We ran r2SCAN+rVV10 on Hg5Sn2F12 (space group P-1) and found that its formation energy from the elements is -2.05 eV/atom.
We ran r2SCAN+rVV10 on CuTeTl (space group Pnma, No. 62) and found that its formation energy from the elements is -0.17 eV/atom.
We ran HSE06 on Ga2P4SnZn (space group Pmm2, No. 25) and found that its formation energy from the elements is -0.35 eV/atom.
We ran vdW-DF-cx on SiSe (space group Cmcm) and found that its formation energy from the elements is -0.25 eV/atom.
When IrLu3SiTe2 (space group R3m, No. 160) is calculated with r2SCAN, the formation energy from the elements is -1.30 eV/atom.
We ran rev-vdW-DF2 on AgSn5Sb3P (space group R3m) and found that its formation energy from the elements is 0.02 eV/atom.
We ran r2SCAN on C3K2N3NaS3 (space group R3, No. 146) and found that its formation energy from the elements is -0.47 eV/atom.
We ran PBEsol on Li3IrPd2 (space group P-6m2) and found that its formation energy from the elements is -0.32 eV/atom.